Simulation summary

Calculations on YKS2 (R-3m, rhombohedral) (at the lattice parameters of KBiS2) with LDA yield an elastic stiffness c33 of 67.14 GPa, an elastic stiffness c44 of 24.99 GPa, a Voigt-Reuss-Hill Poisson ratio ν_VRH of 0.206, a longitudinal wave velocity of the polycrystalline aggregate of 4.978 km s⁻¹, a transverse wave speed c_T in a polycrystalline solid of 3.028 km s⁻¹ and an elastic Debye temperature θ_D of 336.8 K.